Computed values

Within BEEF-vdW, a neutral Ta monovacancy (site 2 of 2) in zirconium tantalum carbide Zr₂Ta₃C₅ [I4/mmm, tetragonal] (50-atom cell, from the pure elements) (remark: doubtful: it includes the strain energy of another functional's geometry) is found to have a defect formation energy of 4.02 eV.

A Mn substitutional on W in Nb₆WRh intermetallic [Pm3̄, cubic] (1 in 4) was studied in r²SCAN, where its density of states within about 0.4 eV of the Fermi level equals 0.923 states/eV per atom.

Within r2SCAN+SOC, an ultrathin sheet of W₂S₃Te [C2/m, monoclinic] (2 layers) is found to have an ionization potential of 4.38 eV.

Experiment gives MnCo2Sn (Fm-3m) an ordered moment of 3.6 μB (L2_1, for Mn). Within PBEsol, MnCo₂Sn intermetallic [Fm3̄m, cubic] is found to have a density of states within about 0.4 eV of the Fermi level of 0.450 states/eV per atom, a spin polarisation near the Fermi level of 48.95 % and a largest spin moment on one atom of 3.146 μB.

Within PET-OMAD-S (machine-learned potential), a neutral W monovacancy in Be₁₂W intermetallic [I4/mmm, tetragonal] (52-atom cell, Be-rich) is found to have a defect formation energy of 1.49 eV.

S substituting for Se (site 2 of 2) in Ca2MgSe3 [Immm] (1 in 15) was studied in HSE06 (remark: doubtful: it includes the strain energy of another functional's geometry), where its substitution energy equals -0.13 eV.

The (100) surface of GaIn₅As₂Sb₄ [C2, monoclinic] (20.1 Å film) was studied in r2SCAN+D3(BJ)-ATM, where its ionization potential equals 4.71 eV.

The (010) surface of Cd₃S₂Te [Fdd2, orthorhombic] (19.2 Å film) was studied in HISS+SOC (remark: doubtful: it includes the strain energy of another functional's geometry), where its surface energy equals 0.32 J/m².

A Ca substitutional on In in InSiTe₃ [P3̄1m, trigonal] (1 in 6) was studied in PET-OMAD-S (machine-learned potential) (remark: doubtful: it includes the strain energy of another functional's geometry), where its substitution energy equals -2.03 eV.

Within r2SCAN+D3(BJ)-ATM, RuO2 [P42/mnm] is found to have a density of states within about 0.4 eV of the Fermi level of 0.592 states/eV per atom.

Within r²SCAN, the (100) surface of Sc2S3 [Fddd] (3.7 Å film) is found to have a surface energy of 0.86 J/m².

Within r²SCAN, a neutral Ag-on-Cu antisite in FeAg2CuO4 [P2/m] (32-atom cell) (remark: doubtful) is found to have a net spin moment of the cell of 4.004 μB and a largest spin moment on one atom of 1.638 μB.

A neutral Sc vacancy in LuScZrO5 [Cmc21] (32-atom cell) was studied in r²SCAN, where its net spin moment of the cell equals 3 μB and its largest spin moment on one atom equals 0.708 μB.

As substituting for Ge in a sheet of GeSbTe3 (14.3% As) was studied in HISS, where its density of states within about 0.4 eV of the Fermi level equals 0.409 states/eV per atom.

Within LAK, Al₂Rh₂Ir₂CdMg [P4̄m2, tetragonal] (remark: doubtful) is found to have a density of states within about 0.4 eV of the Fermi level of 0.298 states/eV per atom.

BaMg₆Ag₂ intermetallic [P4/mmm, tetragonal] was studied in r2SCAN+SOC (remark: doubtful: it includes the strain energy of another functional's geometry), where its energy of formation equals -0.12 eV per atom.

The (112̄0) surface of rubidium lutetium oxide RbLuO₂ [P6₃/mmc, hexagonal] (6.8 Å film) was studied in r2SCAN+D3(BJ), where its ionization potential equals 3.18 eV.

Within r2SCAN+D3(BJ), an O substitutional on N (site 1 of 3) in Nb₄Ta₂CN₅ [P6̄m2, hexagonal] (1 in 20) is found to have a density of states within about 0.4 eV of the Fermi level of 0.235 states/eV per atom.

The (110) surface of gallium-III [I4/mmm, tetragonal] (9.9 Å film) was studied in HSE12s, where its density of states within about 0.2 eV of the Fermi level equals 0.483 states/eV per atom.

ZrHfCN [P4mm, tetragonal] was studied in rev-vdW-DF2, where its density of states within about 0.4 eV of the Fermi level equals 0.238 states/eV per atom.

GeSi₂ [Pmna, orthorhombic] was studied in CAM-B3LYP (remark: doubtful: the k-points may have missed a band edge, or a crossing of bands), where its calculated widest gap near the Fermi level equals 3.732 eV and its calculated gap between filled and empty levels equals 3.732 eV.

Within HSE06, an Ir substitutional on Si in nickel orthosilicate spinel (1 in 4) is found to have a calculated widest gap near the Fermi level of 1.761 eV, a calculated gap between filled and empty levels of 1.761 eV, a net spin moment of the cell of 15 μB and a largest spin moment on one atom of 1.726 μB.

FeZn₃ intermetallic [I4/mmm, tetragonal] was studied in GAM, where its density of states within about 0.4 eV of the Fermi level equals 0.611 states/eV per atom, its spin polarisation near the Fermi level equals -53.23 % and its largest spin moment on one atom equals 2.429 μB.

Within r²SCAN, a Se substitutional on Te in cobalt platinum telluride Co₂PtTe₄ [I4₁/amd, tetragonal] (1 in 16) is found to have a substitution energy of -0.03 eV.